Within r²SCAN+rVV10, the reaction Hf(NEtMe)4 → C12H31HfN4* + H* (by C-H scission; Hf(NEtMe)4 = tetrakis(ethylmethylamido)hafnium) at a full inhibitor layer of aniline (bound by aniline → C6H6N* + ½ H2; 2.7 per nm²) on bare W(110) slab (slab cell with a surface area of 1.48 nm²) (remark: not checked against measurements; a product has no bond to the surface, and might desorb) is found to have a reaction energy to the adsorbed products, relative to the separated reactants of -0.39 eV.
Within transition-state theory on optB88-vdW//r²SCAN+rVV10, the reaction Mo(NtBu)2(NMe2)* + H2 → MoH(NtBu)2* + HNMe2 on wurtzite CoO(0001) with 5.7 bridging OH per nm² (a model of cobalt's native oxide), carrying the product of O-H* + Mo(NtBu)2(NMe2)2 → O-Mo(NtBu)2(NMe2)* + HNMe2 (1.40 nm² cell, gas at 10 Pa) (remark: not checked against measurements; the reference surface relaxed to a lower form; this method nearly closes the oxide's gap; with estimated vibrations) is found to have an Ea(from adsorbed state, 250 °C) in the Arrhenius rate law of 1.30 eV, a base-10 logarithm of the unimolecular rate constant from the adsorbed state in s⁻¹ at 250 °C of -2.4, a common logarithm of the rate coefficient for the reverse process (per second) at 250 °C of 0.8, an Arrhenius-form activation energy for release of the gaseous product from the surface at 250 °C of 1.11 eV, a 250 °C desorption rate constant of the gaseous product, as log10(k/s⁻¹) of 7.3 and a log10 γ (γ = reaction probability per collision) at 250 °C of -14.7.